compound	case	theory	remark	result
interstitial H in amorphous In-Ga-Zn oxide (In:Ga:Zn = 2:3:1)	-	r2SCAN meta-GGA	a learned potential made the glass; probably too shallow; leaves out levels buried in the valence band	standard deviation over sites of the filled Kohn-Sham level of H (charge -1) 0.22 eV
amorphous In-Ga-Zn oxide (In:Ga:Zn = 5:1:6)	O atom (neighbours Zn at 1.94 Å (which has 4 O), Zn at 2.01 Å (5 O), Zn at 2.04 Å (4 O), In at 2.05 Å (4 O)), defect-free, quenched sample 4, 1 eV broadening, energy scale calibrated to ZnO's measured peak	r2SCAN with half a core hole	not checked against measurements; a learned potential made the glass	peak cross-section of the O K-edge absorption (1st of 2 peaks) 1.21 Mb; peak cross-section of the O K-edge absorption (2nd of 2 peaks) 0.45 Mb
bare hexagonal La2O3(0001)	reaction La* + 3 CH3OH(g) → La vacancy holding 3 H + La(OCH3)3(g) at a top La atom (originally bonded to 6 O), 1.20 nm² cell	rev-vdW-DF2//r2SCAN+rVV10	r2SCAN+rVV10 missed its lab check on which materials etch	overall reaction energy per atom removed 0.68 eV
rs-Ga0.75Sc0.25N with 12.5 cation% Gd	0 GPa, Ga30Sc12Gd6N48 quasirandom supercell, single configuration	r2SCAN+rVV10	-	effective coordination number of Ga 4.8; mean bond length of Ga 2.084 Å; effective coordination number of Sc 5.7; mean bond length of Sc 2.212 Å; effective coordination number of Gd 5.7; mean bond length of Gd 2.363 Å